{"formula": "Ge1 O8 Th3", "sg": "P4/nbm", "xc": "G0W0 with spin-orbit coupling", "theoretical Eg [eV]": 6.85}
{"formula": "epsilon-dititanium nitride", "sg": "P42/mnm", "case": "spin-orbit: if heavy", "xc": "r2SCAN", "r2SCAN electron-phonon resistivity at 300 K in the lowest-resistivity direction, including any SOC correction [μΩ·cm]": 13.01, "ratio of worst-direction to best-direction resistivity in r2SCAN, after any SOC correction": 2.91, "ρph(77 K) from Ziman's formula (r2SCAN, with any SOC correction) [μΩ·cm]": 1.48, "(1/ρ)(dρ/dT) of the phonon-limited resistivity at 300 K in r2SCAN with any SOC correction [% per K]": 0.451, "Drude relaxation time at 300 K (r2SCAN, with any spin-orbit correction) [fs]": 13.6, "bare plasma frequency from the r2SCAN functional, after any correction for spin-orbit effects [eV]": 3.94}
{"formula": "Be4 Ge3 O10", "sg": "Pmn21", "case": "temperature: 300", "xc": "Boltzmann equation in r²SCAN", "lattice thermal conductivity (κxx + κyy + κzz)/3 at 300 K (r2SCAN, BTE) [W m⁻¹ K⁻¹]": 19.83, "lattice thermal conductivity along the least conductive direction at 300 K (r2SCAN) [W m⁻¹ K⁻¹]": 8.90, "κL anisotropy (max/min) at 300 K from the r²SCAN phonon BTE": 3.40, "mean ratio of phonon line width to phonon frequency at 300 K (DFT-BTE, r2SCAN) [%]": 0.83, "proportion of κL due to wave-like phonon tunnelling at 300 K (Boltzmann equation, r2SCAN) [%]": 4.25}
{"formula": "ordered Cs2I0.5Cl0.5", "sg": "R-3m", "xc": "vdW-DF3-opt2", "formation energy per atom [eV/atom]": -1.19}
{"formula": "BaPdS2 (barium palladium sulfide)", "sg": "Cmcm", "xc": "r²SCAN+rVV10", "formation energy per atom [eV/atom]": -1.44}
{"formula": "Zn10Ni3O16", "sg": "C2/m", "xc": "r²SCAN+U", "compression modulus [GPa]": 157}
{"formula": "AgSi2P3", "sg": "Cmc21", "xc": "HSEsol", "volume [A^3/atom]": 19.0}
{"formula": "Heusler ScNi2Sn", "sg": "Fm-3m", "xc": "r2SCAN", "phonon-limited resistivity at 300 K along the most conductive direction (r2SCAN) [μΩ·cm]": 42.13, "resistivity anisotropy ρ_max/ρ_min (r2SCAN)": 1.00, "phonon contribution to the resistivity at 77 K (Ziman formula, r2SCAN meta-GGA) [μΩ·cm]": 8.34, "temperature coefficient of the phonon-limited resistivity at 300 K in r2SCAN [% per K]": 0.347, "Drude mean free time of electrons at 300 K from the r2SCAN functional [fs]": 7.4, "ħω_p (r²SCAN) [eV]": 3.95}
{"formula": "Mg2TiS4", "sg": "Imma", "xc": "HSE06 with spin-orbit coupling where it matters, at 300 K", "conduction-band DOS effective mass from HSE06 [m_0]": 0.86}
{"formula": "K1 S1 Se1 Te2 Tl3", "sg": "P21", "xc": "HSE06", "theoretical Eg [eV]": 1.26}
{"formula": "FeTaO4", "sg": "P21/c", "xc": "derived from displacements and Berry phases for the dielectric response (r²SCAN+U)", "mean polar phonon frequency [cm-1]": 120}
{"formula": "Ga3 La2 O10 Pd10 Pt1 Th4", "sg": "Cmcm", "xc": "r2SCAN", "density ρ [g cm⁻³]": 9.96, "energy above the convex hull of competing phases [meV/atom]": 68, "crystal binding energy relative to isolated atoms [eV/atom]": 6.15, "total density of states (TDOS) at EF [per eV per atom]": 0.21}
{"formula": "Ti2V2AlC3 (titanium vanadium aluminum carbide)", "sg": "P63/mmc", "case": "spin-orbit: if heavy", "xc": "r2SCAN", "r2SCAN resistivity of a square wire of width 8 nm at 300 K, including any spin-orbit correction [μΩ·cm]": 31.3}
{"formula": "S1 Sc7 Se6", "sg": "R-3", "xc": "r2SCAN", "net magnetic moment μ [μB per atom]": 0.00}
{"formula": "YPd2B2C (yttrium palladium borocarbide)", "sg": "I4/mmm", "case": "(101) surface", "xc": "r2SCAN", "work function φ [eV]": 2.84}
{"formula": "Ag1 Ge1 O5 Sb1(100)", "sg": "Pna21", "xc": "r²SCAN+rVV10", "specific surface energy [J m⁻²]": 1.15}